r2SCAN+rVV10 predicts that monoclinic Pb3Na2S4 (C2/m) (temperature: 300) has a phonon thermal conductivity κph in the direction where it is highest, from the Boltzmann equation with r2SCAN at 300 K of 1.27 W/(m·K), a mean κ_lat at 300 K with no phonon–isotope scattering (r2SCAN phonon BTE) of 1.02 W/(m·K), a proportion of heat-carrying phonon scattering due to four-phonon interactions in an r2SCAN BTE calculation at 300 K of 17.0 %, a r2SCAN BTE mean free path Λ50 at 50% thermal conductivity accumulation at 300 K of 17.7 nm, a lattice thermal conductivity along the a axis at 300 K from the Boltzmann transport equation with r2SCAN of 0.94 W/(m·K) and a lattice thermal conductivity along the b axis at 300 K (BTE, r2SCAN) of 1.27 W/(m·K). diffusion Monte Carlo on cohesion (with LDA's fixed nodes, against r2SCAN) gives orthorhombic potassium magnesium trichloride (Pnma) a DMC correction to E_coh of 0.02 eV atom⁻¹. DFT (r2SCAN) predicts that rhombohedral Rb2GeTeO6 (R3) has a density of 5.01 g/cc, an E_hull (compound itself excluded from the hull) of 29 meV atom⁻¹ and an E_coh of 4.07 eV atom⁻¹. DFT (r2SCAN) predicts that a (100) slab of tetragonal La2SrTe4 (I-42d) (alternative slab cut) (remark: may be polar) has a surface energy of 0.64 J/m^2. r2SCAN+rVV10 predicts that monoclinic AsSe2 (P2_1) has an E_form of -0.09 eV atom⁻¹. r2SCAN+DMFT at 600 K with a fixed double counting, paramagnetic gives kagome Sn2Fe3 an energy gap from paramagnetic DMFT of 0.0 eV, a largest instantaneous local magnetic moment along one axis from DMFT of 2.26 μB and a maximum persistent local moment μ_loc (one Cartesian component, paramagnetic DMFT) of 1.64 μB. DFT (PBEsol) gives chalcopyrite CuBSe2 a magnetic moment of 0.00 μ_B/atom. the RPA on the spins' coupling (on r2SCAN+U's orbitals) gives tetragonal MnCa2F6 (P4_2/mnm) (remark: too small to rank the orders) a RPA energy difference ΔE = E(AFM) − E(FM) of 0.0 meV per magnetic atom. DFT (r2SCAN) predicts that tetragonal GaFe8 (I4/mmm) has a volume of 12.0 Å³/atom. r2SCAN+rVV10 predicts that TlYSe2 (R-3m) has a shear elastic modulus of 27 GPa and a Young's modulus E of 67 GPa. r2SCAN+rVV10 predicts that a (010) slab of beta-selenious anhydride has a surface energy of 0.44 J/m^2. DFT (r2SCAN) predicts that SrCo2Ge2 (I4/mmm) has a compression modulus of 71 GPa. r2SCAN+rVV10 predicts that rhombohedral In3Te (R-3m) has a volume of 28.8 Å³/atom. DFT (r2SCAN) gives rhombohedral AlBiO3 a density of 8.47 g/cc, an E_hull (compound itself excluded from the hull) of 53 meV atom⁻¹ and an E_coh of 5.14 eV atom⁻¹. Experiment gives it a density of 8.201 g/cm³ (perovskite, from unit-cell volume). DFT (r2SCAN) predicts that rhombohedral germanium(II) selenide (R-3m) has a shear elastic modulus of 15 GPa and a Young's modulus E of 37 GPa. r2SCAN+U gives MgNi2O4 (I41/amd) a density of 4.90 g/cc and an E_hull (compound itself excluded from the hull) of 37 meV atom⁻¹.